Calculated properties

Cd6S2SeTe3 (Cm) by PBEsol -> lattice constant a 14.56 Å, lattice constant b 4.401 Å, lattice constant c 12.35 Å